{"compound": "O-vacancy defect near the SiO2–4H-SiC(1-100) interface", "system": "a-SiO2 side, 0.4 Å from interface 1, site with 2 Si nearest neighbors", "method": "TASK", "remark": "one site in one model; a metastable level in HSE06; the same calculation in HSE06 missed its lab check", "transition level above valence band of 4H-SiC (+2/+1) [eV]": 0.09}